Computed values

compound	case	method	remark	stable charge state at E_F = VBM of β-Ga2O3 [e]	ground-state charge q at the n-type limit (E_F = CBM) of β-Ga2O3 [e]
O vacancy near the amorphous Al2O3/β-Ga2O3(-201) interface	3-coordinated site (all Al) in amorphous Al2O3, 3.4 Å away from interface 1	TASK	one site in one model; shallow levels aren't counted; a lower structure may be missing	2	0.00